Calculations on Mo((CH3)3CN)2(N(CH3)2)2 adsorbed on Mo(110) precovered with 4.6 CO per nm² (1.75 nm² cell) with rev-vdW-DF2 yield a shortest bond from adsorbate Mo to surface Mo of 2.66 Å, a shortest bond from adsorbate N to surface Mo of 1.96 Å, a longest C-C bond length within the adsorbate of 1.55 Å, a longest Mo-N bond length within the adsorbate of 2.17 Å and a longest C-N bond length within the adsorbate of 1.50 Å.